Calculated properties

Y3Sb2S (P-3m1), (10-10) surface, 7.2 Å film | HSE | density of states within about 0.2 eV of the Fermi level: 0.562 states/eV per atom
WFePt2 (P4/mmm) | r²SCAN | density of states within about 0.2 eV of the Fermi level: 0.481 states/eV per atom | mean Fermi velocity: 5.338 10⁵ m/s | spin polarisation near the Fermi level: -27.67 % | largest spin moment on one atom: 3.286 μB
CrRu2Zn (P4/mmm), (110) surface, 8.1 Å film | MVS | density of states within about 0.2 eV of the Fermi level: 0.917 states/eV per atom
PtAg2Cu4 (R3m) | HISS | density of states within about 0.2 eV of the Fermi level: 0.240 states/eV per atom
CoAuAgSn2 (P3m1), (11-20) surface plane, 4.3 Å thick | GGA-PBEsol | density of states within about 0.2 eV of the Fermi level: 0.599 states/eV per atom | largest spin moment on one atom: 0.138 μB
TiRu6Si5 (Cmmm), (010) surface, 6.2 Å film | GGA-PBEsol | density of states within about 0.2 eV of the Fermi level: 0.533 states/eV per atom
Nb2Co2In (P4/mbm), (100) surface, 10.5 Å film | MS0 | density of states within about 0.2 eV of the Fermi level: 0.835 states/eV per atom
Y3PdZn2 (P4/mmm), (110) surface plane, 9.9 Å thick | r²SCAN | density of states within about 0.2 eV of the Fermi level: 0.794 states/eV per atom
IrB, (100) surface slab, thickness of about 8 Å, with substitution of the outermost Ir by Rh | HSE | density of states within about 0.2 eV of the Fermi level: 0.391 states/eV per atom
CoNi5 (P4/mmm), (101) surface plane, 7.1 Å thick | r²SCAN | density of states within about 0.2 eV of the Fermi level: 0.967 states/eV per atom | spin polarisation near the Fermi level: -69.54 % | largest spin moment on one atom: 2.071 μB
Hf3Zr2C5 (I4/mmm), (110) surface plane, 6.9 Å thick | HISS | density of states within about 0.2 eV of the Fermi level: 0.068 states/eV per atom
TiNb, (110) surface slab, thickness of about 10 Å, with substitution of the outermost Nb by Ta | r²SCAN | density of states within about 0.2 eV of the Fermi level: 1.630 states/eV per atom